Calculated properties

## CmCl$_3$ (P6$_3$/m), applied [11$\bar{2}$0]–[1$\bar{1}$00] shear of +1.2%
r²SCAN results
calculated energy band gap: 3.64 eV

## Co$_2$PtGeSi$_2$ (P4/mmm), cell parameters taken from Co$_2$NiGeSi$_2$
GGA-PBEsol results
calculated energy band gap: 0.00 eV